According to HSE06-D3(BJ)//r²SCAN+rVV10, the reaction CH3* + H* → CH4(g) (recombinative desorption) at two top atoms that face each other across a trough (Ge-CH3 and Ge-H) on otherwise H-terminated Si(110) (cell cross-section 1.25 nm² parallel to the surface) (remark: not checked against measurements; a state with two lone dangling bonds may have a lower, spin-polarized form) has a reaction energy ΔEr to the isolated products of 1.37 eV, an E_rxn, adsorbed final state, no desorption of 1.24 eV and an E_des of the gaseous product of 0.13 eV.
According to rev-vdW-DF2, the reaction Ni(dmap)2* → Ni(CH3N(CH3)CH2C(CH3)O)(dmap)* + H* on Al-terminated Ni2Al3(10-11) (dmap: 1-dimethylamino-2-propoxide) (remark: this method puts whole depositions too far uphill; a bond is so stretched that an adsorbate may be little more than its pieces) has a ΔrE for separately adsorbed species of 0.22 eV.
According to RPBE//rev-vdW-DF2, the step SiH4* + Cl* → SiH3* + HCl* on Ir(111) with a preadsorbed Cl coverage of 7.8 nm⁻² (1.03 nm² of surface per periodic cell) (remark: not checked against measurements; a pose with a barely broken bond is lower; an adsorbed state may be short-lived; only a state on top of the layer, and a chemisorbed one may have been missed; it may split as it lands; a bond is so stretched that an adsorbate may be little more than its pieces; the layer rearranges into a higher form than its reference, and a lower one may exist; the search may have missed a lower arrangement of the layer) has a ΔrE for separately adsorbed species of -1.13 eV.
According to rev-vdW-DF2, O3* → O2* + O* on Ru(10-15) with 8.9 × 10¹⁴ O atoms/cm² present beforehand (1.35 nm² of surface per periodic cell) (remark: not checked against measurements; an adsorbed state may be short-lived; it may split as it lands; the layer rearranges into a higher form than its reference, and a lower one may exist; the search may have missed a lower arrangement of the layer) has a ΔrE for separately adsorbed species of -2.37 eV.
At the r²SCAN+rVV10 level, the reaction SiH3* → SiH2* + H* (further dissociation; following SiH3(NiPr2) → SiH3* + NiPr2*; the grafted Si is bonded to one Ge of the surface) on bare Ge(100) surface with buckled (asymmetric) dimers ordered p(2×2) (cell cross-section 1.28 nm² parallel to the surface) (remark: not checked against measurements) shows a ΔEr (product at best site found) of -0.18 eV.
At the optB88-vdW//rev-vdW-DF2 level, the reaction Si2H6* → SiH3SiH2* + H* on Si-terminated tetragonal WSi2(112) precovered with 4.0 N(CH3)2 per nm² (1.24 nm² of surface per periodic cell) (remark: not checked against measurements) shows a ΔrE for separately adsorbed species of -0.68 eV.
According to r²SCAN+rVV10, the etch step (*C)2(*CH)CH → the surface without it + CH2(g) (CH2 leaving, with its neighbour's H) on diamond(100)-(2×1), with one H on each dimer atom (1.01 nm² cell) (remark: this method missed its lab check on desorption; for the first to leave a perfect terrace; its electronic state is in doubt; other bonds change too) has an overall reaction energy to the desorbed products of 10.44 eV.
At the rev-vdW-DF2 level, Ta(CH3O)5(NH2)* + H* → Ta(CH3O)4(NH2)* + CH3OH* on the N-terminated ε-TaN(10-11) surface (remark: this method puts whole depositions too far uphill; a bond is so stretched that an adsorbate may be little more than its pieces) shows a ΔrE for separately adsorbed species of -0.28 eV.
According to rev-vdW-DF2, the reaction Cu(acac)2* → Cu(CH3C(O)CHC(CH2)O)(acac)* + H* on Al-terminated θ-CuAl2(001) (acac: acetylacetonate) (remark: this method puts whole depositions too far uphill; the surface itself rearranges; a bond is so stretched that an adsorbate may be little more than its pieces) has a ΔrE for separately adsorbed species of -0.53 eV.
According to rev-vdW-DF2//r²SCAN+rVV10, the etch step (*N)2(*NH)SiF + CH3F(g) → (*N)2SiF2 + *NH(CH3) (CH3F breaking the Si-N back bond (to *NH)) on β-Si3N4(0001) with F and NH coverages of 6.0 and 6.0 nm⁻² (computational cell spanning 1.50 nm² in the surface plane) (remark: not checked against measurements; the path runs on past a lower adduct) has a ΔE_rxn from isolated reactants to product of 2.00 eV.
According to PBE0-D3(BJ) on r²SCAN+rVV10 geometries, the reaction Ta-N + CH3OH → Ta-OCH3 + H-N of one molecule with one Ta-N bond in Ta3N5 (amorphous) (averaged over 3 representative bonds) (remark: the same calculation in r2SCAN+rVV10 missed its lab check on reaction energies; a learned potential made the glass; the search is unsure in glasses with a metal; many such bonds gave no path; at some sites the attacked bond doesn't fully break) has a reaction energy ΔE referenced to the isolated molecule and the bare glass, negative if favorable of 2.19 eV.
According to r²SCAN+rVV10, the etch step SF6(g) → 4 F (each on 1 Si) + SF2 (on 1 C) (SF6 breaking its S-F bond) on bare 4H-SiC(11-20) (1.07 nm² cell) (remark: not checked against measurements; its electronic state is in doubt) has a reaction energy referenced to the separated reactants of -10.22 eV.